We ran PBEsol ΔSCF on r²SCAN+rVV10 geometries on a Nb atom (in Cl4Nb; bonded to 4 Cl, and to 3 O of the surface) of reacted NbCl5 (split into Cl4Nb (on Al and O) and Cl (on Al)) on clean α-Al2O3(0001) surface (coverage 0.73 per nm²) (remark: its lab check passed, but had no case like this; its calibration, in a metal, may not carry over; other products may be lower; less sure, as electrons probably drifted into a level that the hole pulls down; less sure for a transition metal in a compound) and found that its Nb 3d5/2 BE (vs. E_vac of the adsorbate-free surface, one-point calibration to experiment) is 212.19 eV.

When a Nb atom (bonded to 5 N) of gaseous pentakis(dimethylamido)niobium (Nb(NMe2)5) (isolated molecule) is calculated with r²SCAN ΔSCF on r²SCAN+rVV10 geometries (remark: its lab check passed, but lacked some of these elements; its calibration, in a metal, may not carry over; less sure for a transition metal in a compound), the Nb 3d5/2 core-electron binding energy (CEBE) relative to vacuum after calibration to a single measured line is 210.15 eV.